DD-PBE0 on HSE06 geometries run on α-quartz GeO2 [P3121], Si on Ge's site next to Y on Ge's site, charge 0, spin 1/2, about C1 symmetry, nucleus: Y with 6 O at 2.04 to 3.06 Å, part of the defect, 2.48 Å from the atom with the most spin (remark: a lower, rearranged state exists; the isotropic part lacks core polarization) finished: isotropic ⁸⁹Y hyperfine coupling a = 4.84 MHz, axial ⁸⁹Y hyperfine coupling b (A∥ = a + 2b) = 0.06 MHz
HSE run on cubic yttria, Al–Zr complex (Al_Y–Zr_Y), charge 0, spin 1/2, on the Y site with 6 O at a mean 2.28 Å and the Y site with 6 O at a mean 2.28 Å, about C1 symmetry, nucleus: Y with 6 O at 2.24 to 2.39 Å, 3.84 Å from the atom with the most spin (remark: hardly checked against measurements for such a metal; the orbital term is left out, and may be large; the isotropic part lacks core polarization) finished: isotropic ⁸⁹Y hyperfine coupling a = -18.2 MHz, axial ⁸⁹Y hyperfine coupling b (A∥ = a + 2b) = -2.26 MHz
DD-PBE0 on HSE06 geometries run on wurtzite AlN [P63mc], Y on Al's site, charge +1, spin 1/2, about Cs symmetry, nucleus: Y with 5 N at 2.14 to 2.84 Å, part of the defect, 2.21 Å from the atom with the most spin (remark: the isotropic part lacks core polarization) finished: isotropic ⁸⁹Y hyperfine coupling a = -12.5 MHz, axial ⁸⁹Y hyperfine coupling b (A∥ = a + 2b) = -14.1 MHz
HSE run on alpha-Al2O3 [R-3c], Mg on Al's site next to Y on Al's site, charge +1, spin 1, about C1 symmetry, nucleus: Y with 8 O at 2.07 to 3.04 Å, part of the defect, 3.11 Å from the atom with the most spin (remark: the isotropic part lacks core polarization) finished: isotropic ⁸⁹Y hyperfine coupling a = -8.46 MHz, axial ⁸⁹Y hyperfine coupling b (A∥ = a + 2b) = -2.29 MHz
r2SCAN on HSE06 geometries run on o-hafnia [Pca21, No. 29], F–Y complex (F_O–Y_Hf), charge +1, spin 1/2, on the O site with 3 Hf at a mean 2.10 Å, about C1 symmetry, nucleus: Y with 6 O at 2.19 to 2.36 Å and 1 F at 2.20 Å, part of the defect, 2.36 Å from the atom with the most spin (remark: the electron may be partly the host's own; the isotropic part lacks core polarization) finished: isotropic ⁸⁹Y hyperfine coupling a = 1.80 MHz, axial ⁸⁹Y hyperfine coupling b (A∥ = a + 2b) = -0.53 MHz
r2SCAN on HSE06 geometries run on ZrSiO4 (zirconium orthosilicate) [I41/amd, No. 141], La–Y complex (La_Zr–Y_Zr), charge 0, spin 1, about C1 symmetry, nucleus: Y with 8 O at 2.20 to 2.62 Å, part of the defect, 6.04 Å from the atom with the most spin (remark: the defect's images may have set the spin's place; the isotropic part lacks core polarization) finished: isotropic ⁸⁹Y hyperfine coupling a = 2.44 MHz, axial ⁸⁹Y hyperfine coupling b (A∥ = a + 2b) = -0.93 MHz